Q: What does DFT-PBEsol give for Zr3GeO8 in I-42m (applied [001]–[110] shear of +3.6%)?
A: The energy relative to the unstrained cell is 1.462 meV/atom and the shear stress is 1.208 GPa.